Simulation summary

DFT-r2SCAN run on non-crystalline InGaZnO4 formed by cooling at 3 kelvin per picosecond, O atom (bonded to 1 In and 3 Zn; 2.84 Å from the defect) at interstitial H (charge -1; as a hydroxyl; nearest metals Ga at 2.4 Å, Zn at 2.5 Å, Zn at 2.6 Å, In at 2.7 Å and In at 2.8 Å) (remark: such values missed their lab check; a learned potential made the glass; metals trap two of the electrons, and in HSE06 such forms are almost never as stable as charge +1; includes a lasting rearrangement of the glass) finished: electric quadrupole coupling constant C_Q of the O-17 nucleus = 1.07 MHz, asymmetry parameter η of the electric field gradient tensor = 0.85